Calculated properties

* La3Au2Si3 (Cmcm): DFT-r2SCAN mean Bader atomic volume of lanthanum 23.0 Å^3, mean Bader atomic volume of gold 26.8 Å^3, mean Bader atomic volume of silicon 23.7 Å^3
* Zn3AgCu (No. 62): DFT-r2SCAN mean Bader atomic volume of copper 13.2 Å^3, mean Bader atomic volume of silver 17.4 Å^3, mean Bader atomic volume of zinc 13.2 Å^3
* Tl3PbIn3Br8 (R-3m): r2SCAN+rVV10 mean Bader atomic volume of thallium 33.0 Å^3, mean Bader atomic volume of lead 25.4 Å^3, mean Bader atomic volume of indium 31.8 Å^3, mean Bader atomic volume of bromine 39.5 Å^3
* ZnZr5Sb3 (No. 193): DFT-r2SCAN mean Bader atomic volume of zirconium 16.4 Å^3, mean Bader atomic volume of zinc 19.1 Å^3, mean Bader atomic volume of antimony 29.2 Å^3
* U3O6S2 (No. 38): r2SCAN+U mean Bader atomic volume of uranium 15.5 Å^3, mean Bader atomic volume of oxygen 15.1 Å^3, mean Bader atomic volume of sulfur 27.8 Å^3
* Sn(BF4)F (Cc): r2SCAN+rVV10 mean Bader atomic volume of tin 23.4 Å^3, mean Bader atomic volume of boron 1.0 Å^3, mean Bader atomic volume of fluorine 14.6 Å^3
* Ba2PdZn2 (C2/m): DFT-r2SCAN mean Bader atomic volume of barium 31.2 Å^3, mean Bader atomic volume of palladium 30.2 Å^3, mean Bader atomic volume of zinc 29.3 Å^3
* Sr2CaB2O6 (No. 166): DFT-r2SCAN mean Bader atomic volume of strontium 17.1 Å^3, mean Bader atomic volume of calcium 11.4 Å^3, mean Bader atomic volume of boron 1.6 Å^3, mean Bader atomic volume of oxygen 15.5 Å^3
* NiTeSe2 (R-3m): DFT-r2SCAN mean Bader atomic volume of nickel 10.8 Å^3, mean Bader atomic volume of tellurium 32.1 Å^3, mean Bader atomic volume of selenium 23.8 Å^3
* V2CaK2O7 (No. 2): DFT-r2SCAN mean Bader atomic volume of potassium 19.4 Å^3, mean Bader atomic volume of calcium 12.3 Å^3, mean Bader atomic volume of vanadium 7.6 Å^3, mean Bader atomic volume of oxygen 17.9 Å^3
* Sm2SCl4 (No. 15): DFT-r2SCAN mean Bader atomic volume of samarium 17.1 Å^3, mean Bader atomic volume of sulfur 26.4 Å^3, mean Bader atomic volume of chlorine 27.5 Å^3
* Ga12Pt7Y2 (No. 174): DFT-r2SCAN mean Bader atomic volume of yttrium 15.9 Å^3, mean Bader atomic volume of platinum 23.2 Å^3, mean Bader atomic volume of gallium 13.4 Å^3
* PbNa3K3Cl8 (No. 166): r2SCAN+rVV10 mean Bader atomic volume of potassium 21.0 Å^3, mean Bader atomic volume of sodium 9.5 Å^3, mean Bader atomic volume of lead 23.6 Å^3, mean Bader atomic volume of chlorine 36.3 Å^3
* Mo3FeB3 (Cmcm): DFT-r2SCAN mean Bader atomic volume of molybdenum 12.5 Å^3, mean Bader atomic volume of iron 9.9 Å^3, mean Bader atomic volume of boron 8.2 Å^3
* Sn2AlHf5 (No. 140): DFT-r2SCAN mean Bader atomic volume of hafnium 18.0 Å^3, mean Bader atomic volume of aluminum 21.0 Å^3, mean Bader atomic volume of tin 28.4 Å^3
* Sn4Ag2Sc3 (No. 12): DFT-r2SCAN mean Bader atomic volume of scandium 12.8 Å^3, mean Bader atomic volume of silver 22.2 Å^3, mean Bader atomic volume of tin 30.6 Å^3